Calculated properties

N on O's site near the interface of amorphous HfO2 on amorphous InGaZn4O7, 0.7 Å into the amorphous HfO2 from interface 2, at a site bonded to 3 Hf
functional: DFT-HSE06
remark: one site in one model; a metastable level; includes a wider rearrangement of the stack; not converged with the cell's size; this method missed its lab check; includes rebonding
optical (vertical) transition level ε_opt(+1→+2) with respect to the valence band maximum of amorphous InGaZn4O7: 0.29 eV
E_relax after vertical transition (+1 → +2): 1.74 eV
ΔQ (+2/+1): 42.1 amu^½ Å